First-principles data

PET-OMat-S (machine-learned potential) run on TaHfMoRh (P4mm, #99) finished: softest optical mode frequency at q = 0 (negative if unstable) = 82.29 cm^-1
PBEsol run on Ag2Rh3Zn (P4/mmm, #123) finished: transverse acoustic velocity vT in polycrystalline form = 2.286 km/s, θD from elastic constants = 314.3 K